Simulation summary

According to r2SCAN, triclinic CuSn(SO4)2 (P-1) has an electron mass (at 10° from [110]) of 10 m_e and an electron mass (at 17° from the normal to the ab plane) of 24 m_e.